Computed values

cubic Rb2Te(111) on cubic KMnF3(111), coincidence cell 2; r2SCAN+rVV10 with HSE06 band edges; barrier height for holes going from the film to the substrate 2.18 eV; barrier height for electrons going from the substrate to the film -0.378 eV
grossite CaAl4O7(110) on monoclinic CaGa4O7(110), coincidence cell 2; r2SCAN+rVV10 with HSE06 band edges; barrier height for holes going from the film to the substrate -0.0290 eV; barrier height for electrons going from the substrate to the film 1.37 eV
trigonal PtS2(0001) on cubic HfO2(111); r2SCAN+rVV10 with HSE06 band edges; barrier height for holes going from the film to the substrate 1.29 eV; barrier height for electrons going from the substrate to the film -2.94 eV
cubic perovskite RbCaF3(100) on trigonal B2O3(01-11); r2SCAN+rVV10 with HSE06 band edges; barrier height for holes going from the film to the substrate -0.368 eV; barrier height for electrons going from the substrate to the film -0.165 eV
cubic Bi4Si3O12(100) on tetragonal KAlF4(001); r2SCAN+rVV10 with HSE06 band edges; barrier height for holes going from the film to the substrate 0.465 eV; barrier height for electrons going from the substrate to the film -4.40 eV
P63/mmc WS2(0001) on F-43m AlP(110); r2SCAN+rVV10 with HSE06 band edges; barrier height for holes going from the film to the substrate 0.891 eV; barrier height for electrons going from the substrate to the film 0.129 eV
orthorhombic Ba2In2O5(100) on cubic BaSnO3(100); r2SCAN+rVV10 with HSE06 band edges; barrier height for holes going from the film to the substrate 2.19 eV; barrier height for electrons going from the substrate to the film 1.78 eV
cubic CaS(100) on orthorhombic RuAs2(010), coincidence cell 2; r2SCAN+rVV10 with HSE06 band edges; barrier height for holes going from the film to the substrate -1.03 eV; barrier height for electrons going from the substrate to the film 1.37 eV
cubic Li2Se(110) on SiC(110) [F-43m]; r2SCAN+rVV10 with HSE06 band edges; barrier height for holes going from the film to the substrate -0.687 eV; barrier height for electrons going from the substrate to the film 0.766 eV
orthorhombic CaZrO3(100) on orthorhombic Bi2SiO5(110); r2SCAN+rVV10 with HSE06 band edges; barrier height for holes going from the film to the substrate -0.604 eV; barrier height for electrons going from the substrate to the film 1.29 eV
R-3c TeO3(01-12) on Pnna GeAsSe(001); r2SCAN+rVV10 with HSE06 band edges; barrier height for holes going from the film to the substrate -1.93 eV; barrier height for electrons going from the substrate to the film -1.06 eV
cubic GaAs(110) on orthorhombic OsAs2(001), coincidence cell 2; r2SCAN+rVV10 with HSE06 band edges; barrier height for holes going from the film to the substrate 0.104 eV; barrier height for electrons going from the substrate to the film 0.155 eV
R-3c AlF3(01-12) on P3121 GeO2(10-11); r2SCAN+rVV10 with HSE06 band edges; barrier height for holes going from the film to the substrate -2.05 eV; barrier height for electrons going from the substrate to the film 3.26 eV
sodalite-type Ca4Al6O13(100) on cubic Si(100); r2SCAN+rVV10 with HSE06 band edges; barrier height for holes going from the film to the substrate -3.86 eV; barrier height for electrons going from the substrate to the film 0.617 eV
Pnma LaYO3(100) on Pbam Bi2Al4O9(100); r2SCAN+rVV10 with HSE06 band edges; barrier height for holes going from the film to the substrate 0.0296 eV; barrier height for electrons going from the substrate to the film 2.53 eV
F-43m ZnS(111)B on P63/mmc GaSe(0001), fit 2; r2SCAN+rVV10 with HSE06 band edges; barrier height for holes going from the film to the substrate 0.00941 eV; barrier height for electrons going from the substrate to the film 1.62 eV
cubic LiBr(110) on tetragonal Ga2AsP(100) [zincblende (110)], coincidence cell 3; r2SCAN+rVV10 with HSE06 band edges; barrier height for holes going from the film to the substrate -2.74 eV; barrier height for electrons going from the substrate to the film 1.63 eV
tetragonal AlGaAs2(100) [zincblende (110)] on monoclinic Ba3As14(010), coincidence cell 2; r2SCAN+rVV10 with HSE06 band edges; barrier height for holes going from the film to the substrate 0.701 eV; barrier height for electrons going from the substrate to the film 0.693 eV
cubic NaBr(100) on cubic Li2Se(110), coincidence cell 2; r2SCAN+rVV10 with HSE06 band edges; barrier height for holes going from the film to the substrate -2.29 eV; barrier height for electrons going from the substrate to the film -0.632 eV
hexagonal BeO(10-10) on cubic perovskite RbCaF3(100), coincidence cell 2; r2SCAN+rVV10 with HSE06 band edges; barrier height for holes going from the film to the substrate 1.96 eV; barrier height for electrons going from the substrate to the film 2.84 eV
P63mc AlN(11-20) on P-3m1 SrMg2N2(10-11), fit 3; r2SCAN+rVV10 with HSE06 band edges; barrier height for holes going from the film to the substrate -1.18 eV; barrier height for electrons going from the substrate to the film 1.52 eV
MgAgAs-type HoAuSn(100) on orthorhombic SrZnO2(101); r2SCAN+rVV10 with HSE06 band edges (remark: 4f levels left out); barrier height for holes going from the film to the substrate 3.41 eV; barrier height for electrons going from the substrate to the film -0.409 eV
P42/mnm ZnF2(101) on P42/mnm TiO2(100); r2SCAN+rVV10 with HSE06 band edges; barrier height for holes going from the film to the substrate -1.85 eV; barrier height for electrons going from the substrate to the film 0.927 eV
cubic KBr(100) on tetragonal Ba2SnO4(001); r2SCAN+rVV10 with HSE06 band edges; barrier height for holes going from the film to the substrate -1.55 eV; barrier height for electrons going from the substrate to the film -0.456 eV